- Nd-substituted polar orthorhombic ZrO₂ with Nd on 6.25% of cation sites and 1.56% of the O sites vacant to compensate it, (001) film, -2% biaxial strain, one Zr₃₀Nd₂O₆₃ SQS: r2SCAN+rVV10 mean Born effective charge of Nd 4.21 e, mean Born effective charge of Zr 5.35 e, mean Born effective charge of O -2.68 e